First-principles data

[HSE06] Cu2ZnGeTe4 (space group I-42m), +1.12% shear strain between [001] and [100]: calculated minimum direct band gap = 0.484 eV
[TASK] RbKNaSb (space group P-6m2): calculated minimum direct band gap = 2.046 eV